Within r2SCAN, Y₃Pt₄In₄ (Immm, #71) is found to have a volume per atom of 21.7 Å³ per atom.
Within r2SCAN, ZrNi₂ (Cmcm, #63) is found to have a worst-axis ρ0λ of 19.5 ×10⁻¹⁶ Ω m².
BaHgO2 (P6322) was studied in HSE06, where its computed minimum direct band gap equals 3.89 eV, its computed band gap with SOC equals 3.72 eV and its computed minimum direct band gap with spin-orbit coupling equals 3.81 eV.
Pd₃In₂ (P6₃/mmc, #194) was studied in r2SCAN, where its Pd 4d projected DOS at the Fermi level (states/eV per Pd atom) equals 0.14, its In 5s projected DOS at the Fermi level (states/eV per In atom) equals 0.053 and its In 5p projected DOS at the Fermi level (states/eV per In atom) equals 0.30.